We ran r2SCAN meta-GGA on Pt2Zn4AlSi (P-6m2, No. 187) and found that its lattice constant a is 4.185 Å, its lattice constant c is 8.032 Å, its density is 9.632 g/cm³ and its mean distance to the nearest neighbour is 2.525 Å.
When SrO3 (Aea2, No. 41) is calculated with r2SCAN meta-GGA, the lattice constant a is 5.868 Å, the lattice constant b is 6.529 Å, the lattice constant c is 5.952 Å, the density is 3.951 g/cm³, the mean distance to the nearest neighbour is 1.716 Å and the shortest distance from O to its first shell of neighbours is 1.450 Å.
We ran r2SCAN meta-GGA on Li2BaS2 (P-3m1, No. 164) and found that its lattice constant a is 4.285 Å, its lattice constant c is 7.126 Å, its density is 3.156 g/cm³ and its mean distance to the nearest neighbour is 2.570 Å.
As measured, BeO (α, P63mc) at ambient pressure has a density of 3.008 g/cm³ (99.5% BeO ceramic). We ran r2SCAN meta-GGA on BeO (F-43m) (at 2 GPa) and found that its lattice constant a is 3.790 Å, its density is 3.051 g/cm³, its mean distance to the nearest neighbour is 1.641 Å, its shortest distance from Be to its first shell of neighbours is 1.641 Å, its longest distance from Be to its first shell of neighbours is 1.641 Å and its change in volume is -0.886 %.
We ran r2SCAN meta-GGA on Cu2AlBSe4 (I-4, No. 82) and found that its lattice constant a is 5.424 Å, its lattice constant c is 10.44 Å, its density is 5.197 g/cm³ and its mean distance to the nearest neighbour is 2.208 Å.
We ran r2SCAN meta-GGA on SrBiS2Cl (C2/m, No. 12) and found that its lattice constant a is 13.98 Å, its lattice constant b is 4.111 Å, its lattice constant c is 10.23 Å, its density is 4.478 g/cm³, its mean distance to the nearest neighbour is 2.734 Å and its β of the conventional cell is 91.72 °.
We ran r2SCAN meta-GGA on ordered Sc0.25In0.25Al0.5N (P2/m, No. 10) (at p = 2 GPa) and found that its lattice constant a is 5.243 Å, its lattice constant b is 3.053 Å, its lattice constant c is 5.319 Å, its density is 5.572 g/cm³, its mean distance to the nearest neighbour is 2.107 Å and its shortest distance from Al to its first shell of neighbours is 2.063 Å.
When TiMnPt2 (I4/mmm, No. 139) is calculated with r2SCAN meta-GGA, the lattice constant a is 3.986 Å, the lattice constant c is 7.529 Å, the density is 13.69 g/cm³ and the mean distance to the nearest neighbour is 2.741 Å.
We ran HSE06 hybrid DFT on Cs2Al2P2S (C2/m, No. 12) (+1% biaxial strain parallel to (001)) and found that its lattice constant a is 13.26 Å, its lattice constant b is 4.018 Å, its lattice constant c is 8.741 Å, its density is 3.451 g/cm³, its mean distance to the nearest neighbour is 2.640 Å and its shortest distance from Cs to its first shell of neighbours is 3.379 Å.
We ran r2SCAN meta-GGA on ordered Al0.8Ga0.2P0.8As0.2 (Imm2, No. 44) and found that its lattice constant a is 3.899 Å, its lattice constant b is 3.899 Å, its lattice constant c is 27.56 Å, its density is 2.985 g/cm³ and its mean distance to the nearest neighbour is 2.381 Å.
We ran r2SCAN meta-GGA on BaRuIn3 (Pm-3m, No. 221) and found that its lattice constant a is 5.185 Å, its density is 6.942 g/cm³ and its mean distance to the nearest neighbour is 2.807 Å.
When B2PSb (R3m, No. 160) is calculated with r2SCAN meta-GGA, the lattice constant a is 3.469 Å, the lattice constant c is 17.08 Å, the density is 4.880 g/cm³, the mean distance to the nearest neighbour is 2.033 Å, the shortest distance from B to its first shell of neighbours is 1.929 Å and the longest distance from B to its first shell of neighbours is 2.293 Å.